Simulation summary

At the r²SCAN+rVV10 level, SiSe₄ in #81 shows an atomic volume of 26 Å^3/atom. According to r²SCAN, Ag₇Mn in #225 has a rigidity modulus of 30 GPa and an elastic modulus of 81 GPa.